Calculated properties

free pair of neutral rubidium and hafnium atoms, pair energy minus the sum of the isolated-atom energies, lowest state found | scalar-relativistic r2SCAN (remark: not checked against measurements; lacks spin-orbit coupling, which matters here) | interaction energy at a separation of 3 Å -0.242 eV
gas-phase dissociative ionization e⁻ + SnMe3(OMe) → SnMe2(OMe)⁺ + CH3 + 2 e⁻ | B2GP-PLYP-D3(BJ)//ωB97X-D3(BJ) (remark: not checked against measurements) | thermochemical threshold at 0 K 9.34 eV
TaF₅ on the bare p(2×2)-reconstructed Si(100) surface with buckled dimers, molecular adsorption, coverage 0.85 nm⁻² | r2SCAN+rVV10 (remark: partly dissociated, with a bond stretched by over 18%) | E_def,surf 0.29 eV | molecular deformation energy on adsorption 2.60 eV | interaction energy of the deformed adsorbate and surface -4.69 eV | dispersion component of the adsorption energy from the nonlocal correlation functional -0.25 eV | change in zero-point vibrational energy on adsorption 0.01 eV | highest normal-mode wavenumber of the adsorbate in the harmonic approximation 728 1/cm
amorphous In-Ga-Zn oxide (In:Ga:Zn = 10:1:1), O atom (neighbours In at 2.01 Å (which has 6 O), In at 2.05 Å (6 O), In at 2.22 Å (5 O)), defect-free, quenched sample 4, 1 eV broadening, energy scale calibrated to ZnO's measured peak | r2SCAN with half a core hole (remark: not checked against measurements; a learned potential made the glass) | X-ray absorption cross-section σ at O K-edge peak 1 of 3 1.05 Mb | absolute height of the 2nd of 3 peaks in the oxygen K-edge absorption spectrum 0.81 Mb | O K-edge XANES peak cross-section (peak 3 of 3) 0.62 Mb
12.5 cat.% Al-doped monoclinic (P21/c) HfO₂ with charge-compensating vacancies on 3.12% of the oxygen sites and the dopants filling consecutive cation planes perpendicular to the c axis of the polar phase, variable-cell relaxation to zero stress, Hf₂₈Al₄O₆₂ supercell | HSE06 on r2SCAN+rVV10 geometries (remark: not checked against measurements) | top of the occupied states relative to that of the polar Pca2_1 phase, anion-aligned -0.08 eV | conduction band edge relative to that of the polar Pca21 phase, with levels aligned at the anions 0.22 eV
decomposition of adsorbed AlH(CH₃)₂Cl to adsorbed AlH(CH₃)Cl and adsorbed CH₃ on Al/Rh-terminated RhAl(110) | r2SCAN+rVV10//rev-vdW-DF2 (remark: the same calculation in rev-vdW-DF2 missed its lab check; a bond is so stretched that an adsorbate may be little more than its pieces; only an estimate, as no saddle converged; the top lies below the separated reactants or products) | energy barrier for the surface reaction from the adsorbed initial state -0.04 eV
adsorbed Rh3 cluster on an α-cristobalite SiO₂(101) slab with areal densities of 2.4 nm⁻² for OSi(CH3)3 and 2.4 nm⁻² for OH, lowest-energy isomer identified, without surface reaction | rev-vdW-DF2 (remark: the same calculation in r2SCAN+rVV10 missed its lab check; an atom lies within the surface; may include a change of the surface itself; rests on an intact structure that is metastable against reacting with the surface; the flat form isn't level) | energy gain per atom on clustering of isolated adatoms (positive if clustering is favourable) 0.98 eV | energy cost of splitting off one atom as an isolated adatom 1.67 eV
Sb in place of one Ni atom 4.4 Å below the Ni-terminated δ-Ni2Si(100) surface, axes b < a < c | r2SCAN+rVV10 on rescaled rev-vdW-DF2 geometries (remark: the same calculation in rev-vdW-DF2 missed its lab check on pure metals; the clean slab may be magnetic; run without spin, though it may be magnetic) | reaction energy for substituting Sb for Ni, consuming SbH₃(g) and releasing 3/2 H₂(g) and ferromagnetic Ni(s) 2.70 eV
Ni(cyclo[CCHCHCHCH])(CH2CHCH2) adsorbed on Ni/Si-terminated NiSi(111) | r2SCAN+rVV10//rev-vdW-DF2 (remark: the same calculation in rev-vdW-DF2 missed its lab check) | formation energy with Ni(s), CH₄(g) and H₂(g) as reference states 8.03 eV
pristine (111) facet of Au, ordered monolayer of the thiol C6HF5S (R-SH → RS* + ½ H2, R = pentafluorophenyl), 2.75 molecules per square nanometre, with 1 in the computational cell | optB88-vdW on rev-vdW-DF2 geometries (remark: this kind of calculation missed its lab check; without the metal adatoms that real thiolates bind; such changes were mostly too negative; noisy by about 0.05 eV; without the herringbone reconstruction) | work function change upon coating 0.10 eV
near-interface V_O, amorphous SiO₂ on 1L MoS₂, interface 1, depth 1.8 Å into a-SiO₂, 2 silicon neighbors | HISS (remark: one site in one model; shallow levels aren't counted; includes a wider rearrangement of the stack) | equilibrium charge state at E_F = E_VBM of monolayer MoS₂ 2 e | thermodynamically stable charge state q at E_F = E_c of monolayer MoS₂ 0.00 e
B_Se defect in a free-standing 2H-MoSe₂ monolayer | dielectric-dependent range-separated hybrid r2SCAN | thermodynamically stable charge state with the Fermi level at mid-gap -1 e | q_max (stable charge states) 1 e | smallest stable q (signed) -1 e
a-In–Ga–Zn–O with cation ratio In:Ga:Zn = 3:1:1, O atom (bonded to 3 In and 1 Zn at 2.01 to 2.15 Å), melt-quench model no. 4, without defects | r2SCAN meta-GGA (remark: such values missed their lab check; a learned potential made the glass) | ¹⁷O C_Q -1.30 MHz | η_Q 0.83
otherwise hydrogen-terminated Si(110) surface, reaction CH3* + H* → CH4(g) (recombinative desorption) at two top atoms that surface each other across a trough (Si-CH3 and Ge-H), simulation box cross-sectional area: 1.25 nm2 | r2SCAN+rVV10 (remark: its k-points omit Γ, so the gap may be too wide) | slab LUMO energy relative to vacuum after the reaction step (any gaseous product removed) -4.04 eV
diamond-cubic Ge [Fd3̄m, no. 227], Ti on a lattice site | DD-RSH-CAM | nearest-neighbour Ti–Ge distance, charge state 0 2.46 angstrom | titanium displacement from the lattice site in the 0 charge state 0.90 angstrom | nearest-neighbour Ti–Ge distance, charge state -1 2.57 angstrom | titanium displacement from the lattice site in the -1 charge state 2.19 angstrom | nearest-neighbour Ti–Ge distance, charge state -2 2.58 angstrom | titanium displacement from the lattice site in the -2 charge state 2.14 angstrom
the gas-phase reaction WEtF5 → WF5 + Et | a collision-limit estimate on CCSD(T)//PBE0-D3(BJ) (remark: not checked against measurements) | log10 of an upper bound on the high-pressure rate constant in s⁻¹ at 200 °C -1.0 | log10 of an upper bound on the high-pressure rate constant in s⁻¹ at 300 °C 2.7 | log10 of an upper bound on the high-pressure rate constant in s⁻¹ at 400 °C 5.3
tetragonal TiTaN₂ [I4₁/amd, no. 141], Co substitutional on N, chemically ordered alloy | r2SCAN meta-GGA (remark: not checked against measurements) | defect formation energy of dissolved Co, chemical potentials set by bulk Co and N₂ 4.73 eV
Al(C₂H₅)₂F* → Al(C₂H₅)F* + C₂H₅* on the Al-terminated γ-TiAl (110) surface | RPBE//rev-vdW-DF2 | energy barrier for the surface reaction from the adsorbed initial state 0.04 eV | transition-state energy referenced to the vapour-phase reactant -0.57 eV
cubic Rh [Fm3̄m, no. 225], hop of a single Sn impurity into an adjacent Rh vacancy, d = 2.69 Å, Δ(x, y, z) = (0, 0.5, 0.5) in fractional coordinates | r2SCAN meta-GGA (remark: not checked against measurements) | forward hop barrier 0.81 eV
layered hexagonal (held flat) AlN with Ca on 16.7% of the cation sites and Si on 16.7% of the cation sites, stress-free, one quasi-random Al32Ca8Si8N48 cell | r2SCAN meta-GGA (remark: not checked against measurements) | energy relative to the wurtzite-type (B4) structure 329.3 meV per formula unit
an antiparallel bilayer of MoSe2 on WSe2 in AbA CbC stacking, sites lettered from the bottom, anions in capitals, strained to a common lattice, doped by two symmetric gates, carriers at 300 K, atoms held fixed, steps are vacuum above minus below, each extrapolated to the plane midway between the outermost atoms | rev-vdW-DF2 with spin-orbit coupling (remark: the same calculation in r2SCAN+rVV10 missed its lab check) | potential step at an n-type carrier density of 3×10¹³ cm⁻² -106.9 mV
rutile SnO₂, Ta substitutional on Sn adjacent to a Ga substitutional on Sn, charge 0, atom: Ga with 6 O at 1.97 to 2.16 Å, part of the defect | PBEsol ΔSCF on r2SCAN geometries (remark: such values missed their lab check, which had only other elements) | Ga 2p core-level binding energy shift relative to substitutional Ga on the Sn site in charge state -1 0.70 eV
theta-Al₂O₃, O vacancy defect, lowest-energy configuration for each charge state | DD-r2SCAN (remark: not checked against measurements) | lowest principal value of the defect elastic dipole, q = +2, Fermi energy at the valence-band maximum (expansion positive) -1.0 eV | middle eigenvalue of the elastic dipole tensor, charge state +2, E_F at the valence band maximum (positive for lattice expansion) -0.3 eV | highest principal component of the elastic dipole tensor, P_max (charge state +2, Fermi level at the valence band maximum, positive for expansion of the host) 11.1 eV
NH₂/NH-terminated amorphous Si₃N₄ (4.3 NH₂/nm², 4.3 NH/nm²), H2 adsorbed on a full inhibitor layer of trichloro(propyl)silane (bound by Si(nPr)Cl3 + H* → SiC3H7Cl2* + HCl; 2.6 per nm²), 1.16 nm² slab cell, gas phase at 10 Pa | transition-state theory on HSE06-D3(BJ)//r2SCAN+rVV10 (remark: r2SCAN+rVV10 missed its lab check on layers' densities and losses; one patch of a glass that a learned potential made; the slab has a lower form) | log10(θ) at adsorption-desorption equilibrium for the intact molecule, 250 °C, reactions ignored -7.7
SiI₃OC(CH₃)(CHC(CH₃)(O))(a) → acac(a) + SiI₃(a) on CoSi (100) with Co/Si termination, acac: acetylacetonate | harmonic transition-state theory on RPBE//rev-vdW-DF2 (remark: a lower, chelated state may have been missed; only an estimate, as no saddle converged; further bonds break past the saddle) | log10(k_1/s⁻¹), forward step, T = 200 °C 8.9 | log10(k_1/s⁻¹), forward step, T = 300 °C 9.8 | log10(k_1/s⁻¹), forward step, T = 400 °C 10.5
anatase TiO₂, migration of the Cl interstitial, path: the lowest for long-range travel within one plane, charge +1 | GGA-PBEsol (remark: not checked against measurements) | migration barrier 0.96 eV
Sr-substituted polar orthorhombic HfO₂ with Sr on 6.25% of cation sites and 3.12% of the O sites vacant to compensate it, (001) layer biaxially strained by 0%, one Hf₃₀Sr₂O₆₂ quasirandom cell, no configurational averaging | r2SCAN meta-GGA (remark: not checked against measurements) | a-axis lattice constant 5.274 angstrom | lattice constant b 5.036 angstrom | lattice parameter c 5.110 angstrom
the gas-phase dissociative electron attachment e⁻ + MoCl2(NCMe) → MoCl(NCMe)⁻ + Cl, NCMe: acetonitrile | r2SCAN-D4//ωB97X-D3(BJ) (remark: not checked against measurements) | thermochemical threshold at 0 K 3.44 eV
Ru(0001), with a quarter layer of O in hcp hollows (2×2), H2 adsorbed, 1.01 nm² cell | RPBE//r2SCAN+rVV10 (remark: not checked against measurements) | energy of molecular adsorption, with negative values meaning bound -0.25 eV
second reaction intermediate of Si-O bond breaking in the wet etching of SiO₂ by aqueous OH⁻ (cluster model SiF₃-OSiH₃), 3 further explicit waters, etchant at 1 mol/L, associative path; at this point: adduct | ωB97M-V/SMD//B3LYP-D4 | Wiberg bond order between the central Si and the leaving O 0.58 | intrinsic atomic orbital partial charge on the central silicon atom 1.94 e | q_IAO(leaving O) -1.04 e
NH* on N/Ti-terminated TiN(100), slab area 1.07 × 10⁻¹⁴ cm² per cell | rev-vdW-DF2 (remark: the surface itself rearranges; may be far too high, as forms that rebuild the surface were set aside) | work function at a coverage of 7.5 per nm² 4.13 eV | average Bader charge per adsorbate at a coverage of 7.5 nm⁻² -0.70 e
vacant O site in amorphous Ga–Zn oxide (Ga:Zn = 1:2), 156-atom model no. 2, E_F = E_CBM, chemical potential from ½O₂ | HISS (remark: a learned potential made the glass; not checked against measurements; corrected for the glass's own relaxation) | combined formation (lowest) and long-range migration energy, E_f + E_b, in the +2 charge state 5.46 eV